Computed values

compound	symmetry	functional	result
MgZn17In	R3m	r²SCAN	average atomic basin volume of magnesium from Bader analysis 7.2 Å3; average atomic basin volume of zinc from Bader analysis 15.7 Å3; average atomic basin volume of indium from Bader analysis 22.9 Å3
InGa5Sn4	P4/mmm	r²SCAN	ε′(633 nm) -43; ε″(633 nm) 20